First-principles data

With r²SCAN, we obtain for monoclinic Pt6Cu5P (space group C2/m, No. 12) a CIE L* of 81, an a* of -1, a b* (CIELAB color) of 4 and a C* (CIELAB color) of 4.

Calculations on tetragonal Th2Cu4GaSi3 (space group P-4m2, No. 115) with r²SCAN yield a CIE L* of 78, an a* of -2, a b* (CIELAB color) of 2 and a C* (CIELAB color) of 3.